Compound, Space group, System, Functional, Remark, Result
Cd3S3Te2Zn2, Cm, "gallium-for-cadmium substitution (site 3 of 3), 1 in 9", DFT-PBEsol, "doubtful: the moment doesn't fit the electron count, so bands are partly filled on this k-mesh", net spin magnetization integrated over the cell 0.556 μ_B; largest local spin magnetic moment μ_spin 0.099 μ_B
CuF12V2, -, "oxygen-for-fluorine substitution (site 6 of 6) in a sheet, 8.33% O", r2SCAN+rVV10, -, net spin magnetization integrated over the cell 2 μ_B; largest local spin magnetic moment μ_spin 1.155 μ_B
Cu2S3Si, Cmc21, "zinc-for-copper substitution, 1 in 12", r2SCAN+D3(BJ)-ATM, -, net spin magnetization integrated over the cell 1 μ_B; largest local spin magnetic moment μ_spin 0.200 μ_B
Ga6Al2NP7, Pm, "neutral P vacancy (site 5 of 7), 32-atom cell", r2SCAN+D4, doubtful, net spin magnetization integrated over the cell 0.334 μ_B; largest local spin magnetic moment μ_spin 0.059 μ_B
Cu2MoCl6, -, "neutral Cu vacancy in a sheet, 36-atom cell", WC, -, net spin magnetization integrated over the cell 7 μ_B; largest local spin magnetic moment μ_spin 1.815 μ_B
Al3B4N7, R3m, "carbon-for-nitrogen substitution (site 5 of 7), 4.76% C", PBEsol+D3(BJ), -, net spin magnetization integrated over the cell 0.921 μ_B; largest local spin magnetic moment μ_spin 0.274 μ_B
zircon-type yttrium orthovanadate, -, "chromium-for-vanadium substitution, 1 in 8", DFT-r2SCAN, -, net spin magnetization integrated over the cell 1 μ_B; largest local spin magnetic moment μ_spin 0.835 μ_B
CrH6Na3, R-3, "manganese-for-chromium substitution, 1 in 7", optPBE-vdW, -, net spin magnetization integrated over the cell 20 μ_B; largest local spin magnetic moment μ_spin 2.835 μ_B
Fr4TeO5, I4, "V substituting for Te, 1 in 4", DFT-r2SCAN, -, net spin magnetization integrated over the cell 1 μ_B
beta-gallium(III) selenide, Cc, "niobium-for-gallium substitution (site 2 of 2), 1 in 12", r2SCAN+D3(BJ)-ATM, -, net spin magnetization integrated over the cell 2 μ_B; largest local spin magnetic moment μ_spin 1.217 μ_B
Al2BiO8Sb, Cmmm, "neutral aluminum vacancy, 24-atom cell", PBEsol+SOC, -, net spin magnetization integrated over the cell 2.957 μ_B; largest local spin magnetic moment μ_spin 0.482 μ_B; largest orbital moment magnitude on any atom 0.003 μ_B
chalcopyrite silver indium telluride, -, "hafnium-for-indium substitution, 1 in 8", DFT-PBEsol, "doubtful: the moment doesn't fit the electron count, so bands are partly filled on this k-mesh", net spin magnetization integrated over the cell 0.779 μ_B; largest local spin magnetic moment μ_spin 0.267 μ_B
Na2FeBr4, Cmmm, "Cl substituting for Br (5-fold site), 6.25% Cl", r2SCAN+rVV10, -, net spin magnetization integrated over the cell 16 μ_B; largest local spin magnetic moment μ_spin 3.637 μ_B
F6Mn2Sr, C2/m, "gold-for-manganese substitution, 1 in 8", AM05, not the ground state, net spin magnetization integrated over the cell 34 μ_B; largest local spin magnetic moment μ_spin 4.614 μ_B
BaHfO6Sc2, Pmc21, "neutral scandium vacancy, 40-atom cell", DFT-PBEsol, -, net spin magnetization integrated over the cell 2.989 μ_B; largest local spin magnetic moment μ_spin 0.639 μ_B
HfGeO4, I41/a, "Mg substituting for Hf, 1 in 4", DFT (LDA), -, net spin magnetization integrated over the cell 2 μ_B; largest local spin magnetic moment μ_spin 0.132 μ_B